DFT results

Formula & Space group & System & Functional & Calculated E_gap (HOMO-LUMO) [eV] \\
\hline
monoclinic ordered Ge0.125Si0.875 & C2/m, #12 & Sb-for-Ge substitution, 1 in 6 & GFN1-xTB (tight binding) & 0.000 \\